Computed values

Q: What does PBE0@PBE give for tetragonal LiBaTeF (100) [P4/nmm] (slab thickness = 6.7 Å)?
A: The E_vac − E_VBM is 4.75 eV.